DFT results

Calculations on a Ga atom (neighbours O at 1.88, 1.91, 1.94, 1.95 and 2.06 Å; nearest metal Ga at 2.71 Å) in a-Ga2O3 (melt-quench model no. 4, without defects) with r²SCAN (remark: not checked against measurements; a learned potential made the glass) yield an initial-state Ga 1s binding-energy shift (relative to its element's mean in the defect-free film) of 0.11 eV.
Calculations on a Ga atom (bonded to 4 O; 3.56 Å from the defect) at an O vacancy (charge +2; the missing O was bonded to 2 Ga and 1 Zn; nearest metals Ga at 2.5 Å, Ga at 2.9 Å, Zn at 3.0 Å, Ga at 3.6 Å and In at 3.8 Å) in amorphous InGaZnO4 of low density (4.75 g/cm³) with r²SCAN (remark: not checked against measurements; a learned potential made the glass; without the cell's charged background, about 0.2 eV higher per unit of positive charge; with the core hole its sign may differ) yield an initial-state Ga 1s binding-energy shift (relative to its element's mean in the defect-free film) of -0.21 eV and an initial-state Ga 1s binding-energy shift (relative to the same atom without the defect) of 0.27 eV.